First-principles data

| Formula | Space group | Case | Functional | Result |
|---|---|---|---|---|
| Mo2Ru3Si3Ge2 | P2/m | neutral Si vacancy (next to 2 Ge, 4 Mo, 4 Ru and 4 Si), 30-atom cell | r²SCAN+SOC | average DOS within approximately ±0.4 eV of the Fermi level 0.575 states/eV per atom |
| stannite Cu$_{2}$HgGeS$_{4}$ | I$\bar{4}$2m, tetragonal | point defect Bi$_{S}$, sublattice concentration 1/16 | hybrid DFT (HSE06) | calculated energy separation between the highest filled and lowest empty states 0.000 eV |